## PbGeTeS (R3m, #160)
hybrid DFT (HSE06) results
calculated direct gap Eg^dir: 1.09 eV

## Tl4Al3Ge3O12F (P-43n, #218)
hybrid DFT (HSE06) results
calculated direct gap Eg^dir: 4.89 eV